## ZnPSeS₂ (space group C2/m)
HSE06+D3 results
E_f: -0.48 eV atom⁻¹

## anti-K2NiF4-type Ba₄As₂O
r2SCAN+rVV10 results
E_f: -1.80 eV atom⁻¹

## CaNi₃₁ (space group I4/mmm)
r2SCAN meta-GGA results
E_f: 0.06 eV atom⁻¹

## ThGeN (space group P2₁/m)
r2SCAN meta-GGA results
E_f: -1.31 eV atom⁻¹